First-principles data

According to DFT (LDA), Hf6CN5 (C2/m) (+1.6% uniaxial strain along [100]) has a D(E) averaged from about 0.4 eV below to about 0.4 eV above EF of 0.259 states/eV per atom.